{"formula": "zinc-blende boron phosphide", "sg": "F-43m, No. 216", "case": "substitutional Cd on the B site (Cd_B), 1 out of 27", "xc": "MVS", "remark": "doubtful", "total spin moment per cell [μ_B]": 0.407, "highest spin moment of any atom [μ_B]": 0.035}
{"formula": "CrTa3Se8", "sg": "P-6m2, No. 187", "case": "substitutional Sb on the Ta site (Sb_Ta) (site 2 of 2), 1 out of 9", "xc": "rVV10", "remark": "not the ground state; doubtful", "total spin moment per cell [μ_B]": 7.859}